Within HSE06 on r²SCAN geometries, a Zn atom (bonded to 4 O; 3.78 Å from the defect) at an O vacancy (charge 0; the missing O was bonded to 2 In, 1 Ga and 1 Zn; nearest metals In at 1.9 Å, Zn at 2.0 Å, Ga at 2.0 Å, In at 2.1 Å and Zn at 3.3 Å) in InGaZnO4 in the amorphous phase (remark: such values missed their lab check; a learned potential made the glass) is found to have a quadrupole coupling C_Q of ⁶⁷Zn of 30.1 MHz.